Calculations on a Zn atom (bonded to 4 O; 3.91 Å from the defect) at an O vacancy holding two H (charge +2; as one H on metal and a hydroxyl; the missing O was bonded to 1 Ga and 3 Zn; nearest metals Zn at 1.7 Å, Zn at 2.0 Å, Zn at 2.9 Å, Ga at 3.0 Å and Zn at 3.1 Å) in amorphous Ga-Zn oxide (Ga:Zn = 1:2) with r2SCAN (remark: not checked against measurements; a learned potential made the glass; includes a lasting rearrangement of the glass; without the cell's charged background, about 0.2 eV higher per unit of positive charge; with the core hole its sign may differ) yield an initial-state Zn 1s core-level shift (CLS) from the mean Zn binding energy in the defect-free film of -0.41 eV and a Zn 1s binding energy shift without final-state effects, relative to the same atom in the absence of the defect of 0.02 eV.